{"formula": "RbAsF6", "sg": "R-3m, rhombohedral", "xc": "DFT (r2SCAN)", "density [g/cc]": 3.60, "energy relative to the most stable decomposition products [meV per atom]": 14, "cohesive energy (E_coh) [eV per atom]": 3.75}
{"formula": "Zn11I2O18", "sg": "P-3, trigonal", "xc": "DFT (r2SCAN)", "rigidity modulus [GPa]": 28, "Young's modulus E [GPa]": 78}
{"formula": "Ca2MgIr2", "sg": "P4/mbm", "xc": "DFT (r2SCAN)", "rigidity modulus [GPa]": 35, "Young's modulus E [GPa]": 91}
{"formula": "Mo2Sb2O11", "sg": "P-1", "xc": "DFT (r2SCAN)", "volume [A^3/atom]": 12.0}
{"formula": "Er8WMo7O24", "sg": "P-1, triclinic", "xc": "r²SCAN+U", "remark": "4f moments left out", "total magnetic moment per atom [Bohr magnetons per atom]": 0.00}
{"formula": "Hg7SnP4Br6", "sg": "P213, cubic", "xc": "r²SCAN+rVV10", "E_f [eV per atom]": -0.42}
{"formula": "(011) FeSb8(BF4)7F36 surface", "sg": "Pm, monoclinic", "xc": "r²SCAN+rVV10", "remark": "perhaps lowered by a distortion", "specific surface energy [J/m^2]": 0.15}
{"formula": "K3Co2Se3F", "sg": "Amm2, orthorhombic", "xc": "r²SCAN+rVV10", "remark": "the magnetic order is undecided", "maximum local magnetic moment [μB]": 2.14, "saturation magnetic polarisation Js [T]": 0.00}
{"formula": "bismite (Bi2O3)", "xc": "DFT (r2SCAN)", "area-weighted mean surface energy from the Wulff construction [J/m^2]": 0.37, "proportion of the equilibrium particle surface occupied by the dominant facet type [%]": 28, "Wulff shape flatness": 1.18, "elongation of the Wulff shape": 1.29, "particle sphericity from the Wulff construction": 0.89, "formation energy of a 5 nm nanoparticle [eV per atom]": -1.232}
{"formula": "CuAl3P2Se2", "sg": "P-4m2", "xc": "RPA on RPBE's orbitals, for r²SCAN's lowest face", "E_surf (RPA) [J/m^2]": 0.35}
{"formula": "Pb3HfO8", "sg": "P2", "xc": "DFT (r2SCAN)", "computed E_gap [eV]": 0.90}
{"formula": "AgMgInSe3", "sg": "Cm, monoclinic", "xc": "HSE06 with spin-orbit coupling where it matters, averaged at 300 K, over all directions", "average effective mass of holes with the HSE06 hybrid functional [m₀]": 0.73}
{"formula": "(0001) Ti4C3Sb2 surface", "sg": "P63/mmc, hexagonal", "xc": "r²SCAN+rVV10", "specific surface energy [J/m^2]": 0.17}
{"formula": "Mg9PdSi10P20", "sg": "I-4, tetragonal", "case": "neutral Mg vacancy, under magnesium-rich conditions", "xc": "DFT (r2SCAN)", "E_form [eV]": 4.07}
{"formula": "Sc3Ni5B2", "sg": "P4/mbm", "case": "(110) surface", "xc": "DFT (r2SCAN)", "E_vac − EF [eV]": 3.56}
{"formula": "(10-11) NaBiTe2 surface", "sg": "R-3m, rhombohedral", "xc": "r²SCAN+rVV10", "specific surface energy [J/m^2]": 0.47}
{"formula": "(001) Ta2OsB2 surface", "sg": "Pmmn, orthorhombic", "xc": "RPBE", "ΔE_ads of undissociated N2 at the RPBE level [eV]": -1.00}
{"formula": "TaW2", "sg": "I4/mmm, tetragonal", "xc": "DFT (PBEsol)", "E_f [eV per atom]": -0.12}
{"formula": "(100) NaCl-type HfC surface", "xc": "RPBE", "adsorption energy of atomic carbon at the GGA-RPBE level [eV]": 2.61}
{"formula": "(041) MgCuGa2 surface", "sg": "Cmcm, orthorhombic", "xc": "DFT (r2SCAN)", "specific surface energy [J/m^2]": 0.98}
{"formula": "Ag4In4(TeO4)(SO4)7", "sg": "Cm", "case": "(010) surface", "xc": "DFT (r2SCAN)", "specific surface energy [J/m^2]": 0.82}
{"formula": "Pd2CuGa", "sg": "I4/mmm, tetragonal", "case": "neutral Pd vacancy", "xc": "r²SCAN with the RPA's correction", "palladium vacancy energy E_vac with the random-phase approximation (RPA) correction [eV]": 1.73}
{"formula": "SrMg2Si2", "sg": "I4/mmm, tetragonal", "xc": "DFT (r2SCAN)", "volume [A^3/atom]": 22.6}
{"formula": "GaGeH3CO3", "sg": "P-1, triclinic", "xc": "G0W0 from r²SCAN", "computed G0W0 band gap [eV]": 6.69}
{"formula": "Rh5Ge3", "sg": "P-3m1", "case": "(0001) surface", "xc": "DFT (r2SCAN)", "specific surface energy [J/m^2]": 1.39}
{"formula": "Rb2Sc9Te12", "sg": "P-31m, trigonal", "xc": "DFT (r2SCAN)", "computed E_gap [eV]": 0.00}
{"formula": "(110) Pb2HfO6 surface", "sg": "P42/mnm, tetragonal", "case": "on: anion", "xc": "DFT (r2SCAN)", "E_ads(H) on an anion [eV]": -2.27}
{"formula": "GeSi3HBr", "sg": "P21/m, monoclinic", "xc": "hybrid DFT (HSE06)", "total magnetic moment per atom [Bohr magnetons per atom]": 0.00}
{"formula": "Mg4Ir7As6", "sg": "Im-3m", "case": "(111) surface", "xc": "DFT (r2SCAN)", "adsorption energy of intact CH4 (r²SCAN) [eV]": -0.10}
{"formula": "Pd2GaSn3", "sg": "I-42d, tetragonal", "xc": "DFT (r2SCAN)", "density [g/cc]": 8.27, "energy relative to the most stable decomposition products [meV per atom]": 34, "cohesive energy (E_coh) [eV per atom]": 3.82, "DOS at the Fermi level [per eV per atom]": 0.33}
{"formula": "GdTiO3", "sg": "Pnma, orthorhombic", "xc": "DFT (r2SCAN)", "density [g/cc]": 7.16, "energy relative to the most stable decomposition products [meV per atom]": 2, "cohesive energy (E_coh) [eV per atom]": 6.94}
{"formula": "NaGaGeO4", "sg": "R3, rhombohedral", "case": "H interstitial defect", "xc": "r²SCAN, against HSE06's band edges", "position of the defect's donor level below E_CBM [eV]": 0.92, "depth of the defect's deepest level from the nearer band edge [eV]": 0.92, "E_f(H_i⁺) at the VBM referenced to H2(g) [eV]": -2.49}